Relaxed structures from a DFT study of an O vacancy near the interface of ZrO2/SiO2 on Si(001)

They can include metastable forms and reference structures, such as a clean host or a free molecule. Learned potentials proposed many of the starting structures, and made any amorphous part.

A periodic cell (H8O259Si244Zr66, charge -1, net moment 1 μB), relaxed in HSE06:
577
Lattice="10.8885 10.8885 0 -10.8885 10.8885 0 1.0815 -0.3679 38.1182" pbc="T T T"
O -8.022 13.591 0.187
O 2.86 13.582 0.181
O -2.561 8.087 0.254
Si -1.415 9.236 0.304
Si -6.856 14.727 0.305
Si 4.041 14.702 0.294
O -2.532 19.015 0.26
Si -1.38 20.157 0.307
Si 1.598 1.712 0.43
Si 1.999 7.013 0.363
Si 4.109 9.347 0.433
Si 1.608 12.571 0.422
Si 2.036 17.91 0.389
Si -3.682 6.947 0.521
Si -6.768 9.374 0.459
Si -3.63 17.849 0.513
Si -1.701 3.553 0.636
Si -3.372 12.674 0.586
Si 7.523 12.656 0.579
Si -1.688 14.44 0.642
Si 0.255 8.113 1.571
Si -8.052 10.929 1.644
Si 2.841 10.905 1.638
Si 0.275 19.008 1.573
Si 3.024 5.442 1.733
Si 5.654 8.161 1.749
Si -2.406 10.887 1.732
Si 8.498 10.892 1.745
Si 5.685 13.635 1.67
Si -5.206 13.658 1.676
Si 3.046 16.315 1.736
Si -2.574 5.359 1.826
Si -5.245 8.17 1.778
Si -2.548 16.256 1.83
Si 0.109 2.742 1.877
Si 0.12 13.612 1.868
Si -1.096 6.768 3.021
Si -9.341 9.513 3.025
Si 1.538 9.505 3.02
Si 4.283 12.236 2.994
Si -6.606 12.255 2.998
Si -1.076 17.662 3.026
Si 1.565 4.139 3.09
Si 4.35 6.781 3.135
Si 7.043 9.547 3.06
Si -3.847 9.553 3.072
Si 1.573 15.015 3.083
Si -1.096 1.279 3.221
Si -3.96 4.077 3.177
Si -6.539 6.774 3.151
Si -1.099 12.157 3.21
Si -3.951 14.981 3.176
Si -2.475 8.145 4.394
Si -7.964 8.169 4.412
Si 2.924 8.168 4.406
Si -5.252 10.9 4.406
Si 5.642 10.89 4.403
Si -7.952 13.611 4.399
Si 2.941 13.601 4.395
Si -2.472 19.033 4.389
Si -2.533 2.69 4.465
Si 0.219 5.466 4.466
Si -10.622 10.815 4.517
Si 0.262 10.811 4.513
Si -2.53 13.578 4.456
Si 0.232 16.35 4.463
Si -5.237 5.441 4.558
Si -5.239 16.338 4.551
Si -1.15 4.073 5.801
Si 4.26 4.065 5.824
Si -3.824 6.814 5.826
Si 1.577 6.825 5.802
Si -6.593 9.526 5.785
Si -1.145 9.476 5.819
Si 4.294 9.523 5.782
Si -9.275 12.242 5.809
Si -3.899 12.235 5.802
Si 1.612 12.237 5.805
Si 6.988 12.229 5.803
Si 4.259 14.946 5.825
Si -1.147 14.96 5.794
Si -3.824 17.706 5.821
Si 1.579 17.712 5.805
Si -1.145 20.367 5.817
Si -2.519 10.867 7.137
Si 8.371 10.867 7.139
Si 0.221 2.709 7.157
Si -2.49 5.432 7.191
Si 2.917 5.454 7.16
Si 0.215 8.139 7.189
Si -5.219 8.173 7.161
Si 5.67 8.173 7.16
Si -7.93 10.889 7.184
Si 2.959 10.887 7.182
Si -5.245 13.601 7.163
Si 0.222 13.596 7.153
Si 5.645 13.597 7.165
Si -2.489 16.32 7.184
Si 2.92 16.34 7.161
Si 0.214 19.027 7.188
Si -1.166 1.345 8.501
Si -3.883 4.065 8.524
Si 1.566 4.097 8.516
Si -6.586 6.793 8.516
Si 4.301 6.794 8.514
Si -9.312 9.513 8.522
Si -3.855 9.53 8.528
Si 1.577 9.513 8.522
Si 7.034 9.53 8.527
Si -1.166 12.233 8.498
Si -6.57 12.252 8.549
Si 4.318 12.251 8.549
Si -3.883 14.955 8.52
Si 1.566 14.986 8.515
Si -1.138 6.79 8.564
Si -1.14 17.679 8.56
Si 2.957 2.768 9.867
Si -5.234 5.43 9.889
Si 0.216 5.425 9.915
Si 5.653 5.431 9.887
Si -7.931 8.166 9.884
Si -2.517 8.161 9.908
Si 2.958 8.166 9.884
Si 8.372 8.161 9.907
Si -5.19 10.897 9.897
Si 0.174 10.853 9.853
Si 5.7 10.898 9.896
Si 11.063 10.853 9.856
Si -2.535 13.581 9.879
Si 8.356 13.581 9.884
Si 2.957 13.658 9.866
Si 0.214 16.315 9.911
Si 1.564 1.364 11.106
Si 1.563 12.254 11.101
Si -1.197 4.069 11.23
Si 1.591 6.806 11.245
Si 6.991 6.801 11.248
Si -6.53 9.521 11.228
Si 4.36 9.522 11.225
Si -1.201 14.96 11.223
Si 1.59 17.696 11.244
Si 4.32 4.093 11.3
Si -3.897 6.799 11.251
Si -1.177 9.525 11.292
Si 9.711 9.525 11.293
Si -3.858 12.235 11.315
Si 7.031 12.234 11.316
Si 4.32 14.981 11.301
Si -7.919 10.959 12.437
Si 2.971 10.962 12.429
Si 0.18 2.64 12.472
Si 0.174 13.53 12.462
Si -2.548 5.446 12.609
Si 2.971 5.506 12.638
Si 0.224 8.159 12.606
Si -2.55 16.336 12.606
Si 2.969 16.396 12.637
Si 0.225 19.048 12.608
Si -5.204 8.167 12.663
Si 5.685 8.169 12.661
Si -2.553 10.838 12.725
Si 8.336 10.837 12.727
Si -5.207 13.608 12.69
Si 5.681 13.607 12.689
Si 1.538 4.034 13.744
Si 1.531 14.922 13.734
Si -9.219 9.591 13.781
Si 1.669 9.595 13.77
Si -1.155 6.804 13.96
Si -6.608 12.196 13.96
Si -1.106 12.203 13.959
Si 4.278 12.195 13.957
Si 9.786 12.198 13.965
Si -1.158 17.694 13.957
Si -6.636 6.917 14.084
Si 4.255 6.918 14.081
Si -3.877 15.002 14.065
Si 7.013 14.997 14.066
Si -3.878 9.466 14.178
Si 7.008 9.467 14.179
Si 2.628 2.513 15.111
Si 0.045 5.168 15.099
Si 2.62 13.403 15.099
Si 0.044 16.058 15.093
Si 0.564 0.174 15.201
Si -2.165 2.95 15.235
Si 0.561 11.066 15.186
Si -2.167 13.843 15.233
Si -7.603 8.778 15.26
Si 3.279 8.775 15.251
Si -5.781 10.397 15.257
Si 5.101 10.395 15.256
Si -5.035 5.761 15.352
Si 5.855 5.767 15.354
Si -2.64 7.836 15.5
Si 8.249 7.839 15.5
O 1.565 1.388 15.621
O 1.564 12.275 15.623
O -1.048 4.072 15.694
O -1.048 14.962 15.692
O -3.82 6.755 15.792
O 7.071 6.758 15.801
H 0.826 5.792 16.188
H 0.828 16.683 16.179
O 3.034 14.216 16.441
O 3.042 3.303 16.465
O 0.317 10.247 16.585
O -2.709 13.083 16.573
O 8.183 13.077 16.576
O 0.338 21.15 16.613
O -8.37 8.684 16.737
O 2.499 8.669 16.72
H -5.497 10.824 16.656
H 5.384 10.823 16.655
O 5.111 5.419 16.759
O 5.12 16.305 16.763
O -1.975 8.094 16.986
O -1.962 18.997 16.978
Si 1.29 9.376 17.569
Si 1.312 20.276 17.593
O -4.407 14.469 17.918
O 6.483 14.457 17.92
Si 2.583 3.386 18.016
O -0.841 5.936 18.041
Si 2.579 14.287 17.992
O -0.844 16.839 18.036
O 1.07 4.005 18.132
Si -3.028 13.636 18.063
Si 7.865 13.627 18.067
O 1.068 14.907 18.119
Si 5.313 4.667 18.169
Si -1.096 7.524 18.241
Si 5.317 15.546 18.168
Si -1.087 18.428 18.237
O 0.342 8.262 18.252
O 0.357 19.156 18.256
O -1.663 3.507 18.534
O -1.664 14.404 18.527
O 2.638 12.808 18.608
O 3.829 4.217 18.668
Si -0.384 4.52 18.702
O 1.956 10.285 18.724
O -8.242 12.809 18.662
O 3.828 15.1 18.659
Si -0.387 15.419 18.691
O -8.906 10.283 18.761
O 7.454 12.449 19.065
O -3.442 12.455 19.057
O -4.951 5.574 19.346
O 5.934 5.591 19.34
Si -8.826 11.66 19.624
Si 2.043 11.668 19.568
O -1.866 7.775 19.67
O -1.857 18.692 19.663
O 0.55 1.246 19.989
O 0.543 12.164 19.953
O -4.263 10.144 20.054
O 6.618 10.147 20.063
O -0.178 4.756 20.274
Si -3.378 11.491 20.344
O -0.176 15.654 20.263
Si 7.511 11.485 20.351
O -1.787 11.183 20.513
O 9.099 11.171 20.536
Si -4.525 5.228 20.874
O 2.922 11.503 20.906
Si -4.527 16.134 20.868
O -7.962 11.505 20.971
Si -0.52 11.95 21.128
O -3.083 15.479 21.14
Si -0.519 1.043 21.158
O -3.079 4.589 21.163
Si -1.702 8.023 21.272
Si -1.687 18.935 21.266
Zr -4.928 8.864 21.386
Zr 5.953 8.861 21.394
O 6.355 6.722 21.549
O -5.633 15.114 21.502
O 5.269 15.082 21.508
O -4.554 6.7 21.566
O -0.542 8.996 21.647
O -0.501 19.872 21.649
O 3.218 5.814 21.733
O -3.833 12.134 21.74
O 7.054 12.137 21.747
O 3.243 16.684 21.753
Zr -1.174 4.491 21.901
O 4.099 8.279 21.865
O -0.881 13.337 21.948
Zr -1.185 15.399 21.881
O -0.875 2.438 21.966
O -6.763 8.271 21.974
O -1.572 6.622 22.128
O -3.05 8.6 22.072
O 7.858 8.627 22.073
O -1.575 17.522 22.109
O 1.518 7.738 22.229
O 2.848 14.07 22.226
O 2.846 3.202 22.265
Si 3.87 4.435 22.274
Si 3.882 15.291 22.275
O 1.547 18.616 22.254
Si 2.993 7.249 22.429
O 0.136 11.209 22.412
O 11.001 11.192 22.454
Si 3.01 18.103 22.476
O -5.551 10.336 22.669
O 5.341 10.332 22.691
Zr 3.132 11.959 22.824
Zr -7.714 11.981 22.902
O 0.382 4.814 23.246
Zr 0.661 9.27 23.197
O 0.381 15.717 23.226
Zr 0.689 20.149 23.223
Zr -3.327 6.658 23.395
Zr 7.577 6.709 23.387
O -8.309 10.003 23.428
O 2.563 10.003 23.364
Zr -4.367 11.804 23.644
Zr 6.567 11.78 23.651
O -6.003 12.906 23.686
O 4.861 12.856 23.695
O 1.588 1.851 23.828
O 1.586 12.735 23.805
O 3.825 4.7 23.914
O -4.437 5.049 23.935
O 3.84 15.511 23.925
O -4.434 15.998 23.875
O -2.051 4.896 24.013
Zr -0.482 12.476 24.044
O -2.049 15.809 23.999
Zr -0.465 1.575 24.077
O 3.327 7.3 24.102
O -5.02 7.644 24.129
O 5.865 7.699 24.095
O -2.514 12.937 24.098
O 8.4 12.916 24.116
O 3.335 18.112 24.138
Zr -6.459 9.234 24.24
Zr 1.838 14.743 24.25
Zr 1.866 3.856 24.27
Zr 4.398 9.278 24.264
Zr -0.49 6.044 24.831
O 0.541 7.865 24.751
O -0.278 10.669 24.83
Zr -0.481 16.94 24.833
O 0.563 18.743 24.772
O -2.19 7.456 24.865
O 10.629 10.652 24.87
O -2.169 18.371 24.87
O -4.662 10.172 24.976
O 6.212 10.195 25.022
Zr 5.02 6.009 25.057
Zr 7.489 14.538 25.146
Zr -3.401 14.566 25.084
Zr 5.014 16.848 25.096
O 3.691 11.222 25.212
O -7.151 11.29 25.251
O 0.1 13.994 25.344
O 0.112 3.105 25.378
O 1.363 5.526 25.556
O 6.556 12.609 25.644
O 1.364 16.39 25.555
O -4.345 12.596 25.68
Zr 4.516 13.1 25.843
O -5.298 14.988 25.949
O 2.719 3.05 25.998
O 2.698 13.94 25.99
O 5.571 14.93 26.05
Zr 2.105 7.368 26.094
O -7.198 8.768 26.124
Zr -6.308 13.163 26.123
Zr 2.124 18.211 26.137
O 3.686 8.797 26.161
O -4.212 6.292 26.443
O 6.697 6.277 26.406
O 3.726 6.079 26.6
O -2.295 9.763 26.614
O 3.74 16.93 26.637
O -1.125 6.027 26.709
O 8.582 9.791 26.659
O -1.115 16.907 26.704
Zr -2.61 7.604 26.883
Zr 8.284 7.588 26.884
Zr 10.502 10.445 26.93
Zr -0.402 10.473 26.905
Zr 6.768 10.63 26.921
Zr -4.107 10.654 26.865
O 1.468 0.801 27.018
O -2.908 3.778 27.041
O 1.237 9.163 26.99
Zr -7.872 10.459 27.02
O 1.46 11.709 26.992
O -2.908 14.636 26.988
O 1.256 20.021 27.01
Zr 2.989 10.485 27.078
O -0.96 1.488 27.176
O -0.961 12.401 27.155
Zr 0.938 2.74 27.268
Zr 0.916 13.648 27.266
O -6.112 11.581 27.537
O 4.7 11.784 27.478
O -4.402 8.832 27.715
O 6.494 8.767 27.673
Zr -4.421 15.733 27.928
Zr 6.476 15.821 28.008
O 1.839 6.923 28.161
O -0.965 7.954 28.158
O -5.877 14.156 28.191
O 1.883 17.766 28.19
O -0.939 18.83 28.158
O -0.493 3.947 28.338
O -3.571 11.967 28.334
O 7.257 12.035 28.313
O -0.519 14.844 28.338
O 2.301 3.77 28.437
Zr 8.879 13.405 28.543
O 2.246 14.649 28.464
Zr 3.244 5.557 28.594
Zr -2.02 13.393 28.556
O 4.898 14.54 28.572
Zr 3.331 16.362 28.643
O -2.908 17.055 28.635
O -2.9 6.199 28.67
Zr -0.966 5.893 28.893
O 5.177 6.236 28.939
Zr -0.971 16.782 28.902
O -5.701 6.386 28.987
O -8.085 9.666 29.005
O 2.708 9.7 29.037
O 10.613 10.344 29.028
O -0.312 10.381 28.989
Zr 0.755 8.56 29.134
Zr 0.824 19.413 29.129
Zr 5.59 12.79 29.333
Zr -5.244 12.629 29.399
O 0.897 1.894 29.515
Zr 5.831 8.204 29.534
O 0.888 12.779 29.515
O -3.639 14.361 29.541
Zr -5.121 8.319 29.553
O 7.269 14.353 29.551
O 5.428 10.355 29.736
O -5.473 10.491 29.901
O -7.177 12.388 30.03
O 3.752 12.349 30.051
O 0.139 6.956 30.25
O 0.162 17.86 30.266
Zr 2.345 2.982 30.363
O -1.654 12.784 30.425
O 9.233 12.762 30.427
Zr 2.349 13.814 30.37
O 2.869 5.115 30.482
O 7.454 8.201 30.518
O 2.909 15.976 30.531
O -3.529 8.224 30.576
Zr 3.675 10.261 30.664
Zr -7.326 10.355 30.681
Zr 10.885 11.403 30.747
Zr -0.028 11.404 30.757
O -1.421 4.654 30.913
O -1.365 15.566 30.947
O 4.426 8.331 30.967
O 0.781 9.398 31.034
O 0.968 20.276 31.036
O -6.483 8.474 31.059
O -5.103 13.443 31.41
O 5.829 13.387 31.411
Zr 7.877 14.139 31.565
Zr -3.044 14.226 31.582
O 1.941 0.886 31.784
O 0.979 3.72 31.75
O 1.919 11.766 31.774
O 1.054 14.6 31.813
Si -0.378 4.509 32.123
Si -3.199 8.445 32.142
Si 7.755 8.44 32.09
Si -0.309 15.406 32.15
O 3.462 3.46 32.232
O -3.82 4.945 32.282
O 3.5 14.261 32.251
O -3.856 15.85 32.321
Zr 0.32 18.799 32.336
O 2.281 7.278 32.433
O -1.754 7.878 32.42
Zr 0.26 7.934 32.354
O 7.509 10.003 32.412
O 2.442 18.106 32.446
O -1.649 18.836 32.375
O -3.458 9.994 32.506
O -1.048 11.034 32.456
O 9.914 11.038 32.471
Zr 2.369 5.284 32.577
Zr 2.526 16.074 32.636
O 3.213 9.794 32.745
Si 4.814 13.457 32.691
Si -6.114 13.56 32.69
O 0.238 5.839 32.78
O 7.815 12.617 32.813
O -3.11 12.656 32.793
O 0.361 16.73 32.778
O 6.583 7.633 32.909
O -7.668 9.871 32.877
O -4.399 7.616 32.964
O 4.255 11.977 33.047
Zr 4.181 7.763 33.141
Zr -6.789 7.977 33.145
Si -2.518 11.195 33.095
Si 8.426 11.159 33.087
Si 2.754 11.296 33.115
O -6.662 12.073 33.078
Si -8.147 11.394 33.169
O 4.747 16.838 33.152
O -1.12 3.591 33.269
Si -4.504 5.959 33.298
O -1.066 14.506 33.297
Si 6.337 5.983 33.421
O -5.502 14.238 34.041
O 5.432 14.157 34.032
O 0.391 19.627 34.148
O 0.253 8.772 34.152
O 1.922 0.79 34.498
O 2.445 5.191 34.547
O 1.976 11.583 34.479
O 2.449 16.121 34.602
O -3.691 5.858 34.709
O 8.272 10.948 34.708
O -2.646 11.017 34.719
O -3.454 16.75 34.662
Si -0.9 3.43 34.918
Si -0.832 14.324 34.938
O 3.477 7.546 34.991
O 3.499 18.508 35.014
O 0.62 2.88 35.289
O 0.666 13.692 35.275
O -1.263 4.891 35.496
O -1.615 7.449 35.48
O -2.063 13.436 35.466
O 3.507 13.359 35.531
O 8.81 13.374 35.451
O -1.082 15.796 35.546
O -1.494 18.365 35.498
Si 1.955 1.948 35.639
O 3.48 2.535 35.555
Si 2.464 6.425 35.59
Si -0.125 8.133 35.569
Si 1.99 12.745 35.613
Si 5.124 13.633 35.557
Si -5.79 13.711 35.563
Si 2.52 17.354 35.639
Si -0.028 19.066 35.592
Si -2.398 6.05 35.681
Si 7.834 12.107 35.741
Si -3.064 12.186 35.746
O 6.224 12.427 35.712
O -4.672 12.518 35.713
Si -2.244 16.946 35.685
O 0.964 6.982 35.868
O 1.055 17.939 35.986
O -0.062 9.184 36.836
O 5.441 14.635 36.812
O -5.475 14.699 36.829
O -0.013 20.139 36.845
O 1.872 1.247 37.103
O 2.848 5.864 37.076
O 1.905 12.065 37.089
O 2.95 16.757 37.093
O -3.024 5.981 37.181
O -2.729 11.702 37.245
O 8.181 11.65 37.245
O -2.911 16.864 37.172
H 5.83 9.56 37.343
H -0.135 3.621 37.43
H -5.033 9.579 37.371
H -0.116 14.489 37.434
O -6.77 7.877 38.106
O 4.102 7.851 38.083
